First-principles data

Formula	Space group	Theory	Formation energy [eV/atom]
CaPb2P2	P-3m1	PET-MAD-S 1.6 (machine-learned potential)	-0.62
Pd2ZrSi2	I4/mmm	PBEsol	-0.87